First-principles data

cubic perovskite YAlO3 (Pm-3m), at 20 GPa; PBEsol; lattice parameter a: 3.576 Å; density: 5.949 g cm⁻³; avg. NN distance rNN: 1.936 Å; shortest O–X distance (X in the first shell): 1.788 Å; longest O–neighbour distance in the first coordination sphere: 1.788 Å; relative change in volume ΔV/V0: -7.573 %; vs expt.: YAlO3 (Pnma) at ambient pressure: density = 5.37 g/cm³ (298 K, Ce-activated)
BiCa6Cl6P (P4/mmm, no. 123); PBE; Debye temperature ΘD from the average sound velocity: 303.0 K
ordered CdS0.5Te0.5 (P4/mmm, no. 123); r²SCAN; average DOS within approximately ±0.2 eV of the Fermi level: 0.137 states/eV per atom
InMn2NaS4 (I-42m, no. 121); r2SCAN+rVV10; hole effective mass (harmonic mean over directions): 2.023 m₀; largest local spin magnetic moment μ_spin: 4.287 μB
ordered Sc0.5In0.5N (C2/m, no. 12), -2.25% equibiaxial strain in (001); PBEsol; lowest q = 0 optical phonon frequency ν_opt (minus sign if imaginary): 136.0 cm^-1
B2CoFeNi2 (Fmm2, no. 42), +0.75% shear deformation between [100] and [010]; LDA; magnetic moment: 0.57 Bohr magnetons per atom
AsCdClHg (P3m1, no. 156), under an applied pressure of 0.5 GPa; r2SCAN+rVV10; calculated band gap Eg: 0.00 eV
Cl2CuF2In (P4mm, no. 99); RPBE (remark: doubtful: it includes the strain energy of another functional's geometry); E_f: -1.13 eV per atom